formula & symmetry & system & functional & result \\
\hline
B3 Be2 K1 O7 & C2/c, No. 15 & - & r²SCAN & distance to the next valence band 0.03 eV \\
Ag2 La2 Pd15 & R$\bar{3}$m, No. 166 & - & r²SCAN & interband ε2 (0.5 eV) 80; interband ε2 (0.75 eV) 53; interband ε2 (1 eV) 40; interband ε2 (1.25 eV) 29; interband ε2 (1.5 eV) 23; interband ε2 (2 eV) 18 \\
K1 Mn2 O4 & P$\bar{1}$, No. 2 & - & r2SCAN+U & electron mass (at 14° from the normal to the bc plane) 0.99 m_e; electron mass (at 14° from b) 1.5 m_e \\
ordered Sc$_{2}$BiSb$_{0.5}$As$_{0.5}$ & P2/m, No. 10 & - & r2SCAN+rVV10 & field gradient Vzz (Sb) -0.34 ×10²¹ V/m²; field gradient's asymmetry (Sb) 0.34; quadrupole coupling size (Sb) 4.49 MHz; highest NQR line (Sb) 1.32 MHz; field gradient Vzz (As) 0.52 ×10²¹ V/m²; field gradient's asymmetry (As) 0.76 \\
Cl6 Li1 Pu1 Tl1 & P$\bar{3}$1c, No. 163 & - & r2SCAN+U & electrons per atom (filled shells, Tl 6s) 2.0; band centre from the valence band top (filled shells, Tl 6s) -2.67 eV; electrons per atom (filled shells, Tl 6p) 0.6; electrons per atom (filled shells, Pu 6d) 2.2; electrons per atom (filled shells, Pu 5f) 4.8; band centre from the valence band top (filled shells, Pu 5f) -1.79 eV \\
Cu1 Gd1 Sb2 & P4/nmm, No. 129 & Gd-155 Mossbauer data & r²SCAN & isomer shift against a source in SmPd3 (Gd) 0.67 mm/s; quadrupole coupling (Gd) 0.57 mm/s; field gradient Vzz (Gd) 1.29 ×10²¹ V/m²; field gradient's asymmetry (Gd) 0.04 \\
Cl5 Mn1 Rb2 & I4mm, No. 107 & - & r2SCAN+U+rVV10 shifted to the HSE06 gap & refractive index at 589 nm (across c) 2.26; refractive index at 589 nm (along c) 1.89 \\
WCo3 & Pmmn & - & r²SCAN & mean Bader basin volume (W) 13.7 Å³; mean Bader basin volume (Co) 10.9 Å³ \\
B1 La2 Pt6 Zn1 & R$\bar{3}$m, No. 166 & - & r²SCAN & bulk modulus 151 GPa \\
C$_{7}$H$_{8}$N$_{2}$OS & P2$_{1}$/c, No. 14 & - & r2SCAN+rVV10 & mean Bader basin volume (C) 8.8 Å³; mean Bader basin volume (H) 6.2 Å³; mean Bader basin volume (O) 17.4 Å³; mean Bader basin volume (N) 15.1 Å³; mean Bader basin volume (S) 25.9 Å³ \\
Au4 Ca4 Sr3 & Immm, No. 71 & - & r²SCAN & nearest neighbours (Ca–Au) 3.05 Å; nearest neighbours (Sr–Au) 3.34 Å \\
Ge1 Nb4 Se8 & P6$_{3}$/mmc, No. 194 & - & r²SCAN & electrons per atom (filled shells, Ge 4s) 1.9; band centre from the Fermi level (filled shells, Ge 4s) -7.02 eV; electrons per atom (filled shells, Ge 4p) 1.9; electrons per atom (filled shells, Nb 4d) 4.1; band centre from the Fermi level (filled shells, Nb 4d) -2.58 eV; electrons per atom (filled shells, Se 4p) 4.3 \\
Cs3 Sc2 Te6 Th1 & C2/m, No. 12 & - & r2SCAN+rVV10 & quadrupole coupling size (Th) 293 MHz; highest NQR line (Th) 86.7 MHz \\
Sc3RhPdGa3Ge & P-6 & - & r²SCAN & electrons per atom (filled shells, Sc 3d) 1.8; band centre from the Fermi level (filled shells, Sc 3d) -2.12 eV; electrons per atom (filled shells, Rh 4d) 8.4; band centre from the Fermi level (filled shells, Rh 4d) -2.69 eV; electrons per atom (filled shells, Pd 4d) 9.2; band centre from the Fermi level (filled shells, Pd 4d) -3.86 eV \\
Ce2 O6 Pa1 & Immm, No. 71 & - & r²SCAN & states at Fermi level with spin-orbit coupling 0.77 per eV per atom \\
Ni5 Y1 Zn7 & Imm2, No. 44 & - & r²SCAN & plasma frequency 4.44 eV; rms Fermi velocity 4.76 ×10⁵ m/s; resistivity times mean free path 12.9 ×10⁻¹⁶ Ω m²; lowest plasma frequency 3.09 eV; highest plasma frequency 5.89 eV; resistivity times mean free path along best axis 7.81 ×10⁻¹⁶ Ω m² \\